DFT results

When F_i-Be_Si in 4H-SiC (4H polytype, charge 0, spin 1/2, on the hexagonal site of Si, about Cs symmetry, nucleus: C with 3 Si at 1.84 to 1.85 Å, with the most spin) is calculated with PBEsol on HSE06 geometries, the ¹³C Fermi contact term a is 52.9 MHz, the dipolar part of the ¹³C hyperfine interaction, (A∥ − A_iso)/2 is 51.5 MHz and the ∫(ρ↑ − ρ↓) dV over the atom's Voronoi cell is 0.550 electrons.
When the Cd_C defect in C (Fd-3m, #227) (charge 0, spin 1, about C3v symmetry, nucleus: C with 4 C at 1.50 to 1.57 Å, 1.5 Å from the atom with the most spin, mean of 6 alike) is calculated with r2SCAN on HSE06 geometries (remark: in a test radical the isotropic part was over 25% off the all-electron value), the ¹³C Fermi contact term a is -7.21 MHz and the dipolar part of the ¹³C hyperfine interaction, (A∥ − A_iso)/2 is 0.97 MHz.